Computed values

We ran DFT-r2SCAN on a (2 0 -1) slab of Sr2ZnRuO6 (#12) (terminated by a half-occupied layer of Zn, with SrO2 beneath) and found that its WF is 4.45 eV.
When the (001) surface of VW2MnB4 (Pmm2) (ending in B over W and Mn) is calculated with DFT-r2SCAN, the WF is 4.74 eV.
When the (001) surface of Zr6C2O3N (C2/m) (ending in half a plane of O over 3 Zr) is calculated with DFT-r2SCAN, the WF is 4.30 eV.
We ran DFT-r2SCAN on a (1 0 1) slab of α-MgPd3 (#139) (terminated by a half-occupied layer of Pd, with Mg, Pd and Pd beneath) and found that its WF is 4.20 eV.
When a (0 1 0) slab of Zr3PbO (#63) (terminated by 2 Pb, with 2 Zr beneath) is calculated with DFT-r2SCAN, the WF is 4.57 eV.
We ran DFT-r2SCAN on a (0001) slab of PrNi4B (#191) (terminated by 3 Ni, with PrB2 beneath) and found that its WF is 4.87 eV.
We ran DFT-r2SCAN on a (0 0 1) slab of Sr4Zn3Al (#25) (Sr-terminated, with Zn and Al beneath) and found that its WF is 2.23 eV.
When a (1 1 0) slab of Er5Au2Bi (#140) (Er2Bi2-terminated, with 2 Er beneath) is calculated with DFT-r2SCAN, the WF is 3.27 eV.